Computed values

Within DD-PBE0 on HSE06 geometries, O on C's site next to O on C's site in 4H-SiC (P63mc) (4H polytype, charge +1, spin 1/2, on the hexagonal site of C and the hexagonal site of C, about C1 symmetry) (remark: this charge is never the stable one) is found to have a spin population summed over all C atoms of 0.23 electrons, a spin population summed over all O atoms of 0.08 electrons and a spin population summed over all Si atoms of 0.68 electrons.